Calculated properties

crystal  symmetry  system  method  result
InSiSe3  P-31m, trigonal  at 600 K  r²SCAN+rVV10  median speed (heat carriers along the worst direction) 1.5 km/s; median lifetime (heat carriers along the worst direction) 31 ps
alpha-SmB3O6  -  at 300 K  r2SCAN  median speed (heat carriers along the worst direction) 2.2 km/s; median lifetime (heat carriers along the worst direction) 4.7 ps
MnGa2TeO8  Cmmm, orthorhombic  at 600 K  r²SCAN+U  median speed (heat carriers along the best direction) 3.7 km/s; median lifetime (heat carriers along the best direction) 4.1 ps
Dy2OS2  Pnma  at 300 K  r2SCAN  median speed (heat carriers along the best direction) 1.8 km/s; median lifetime (heat carriers along the best direction) 10 ps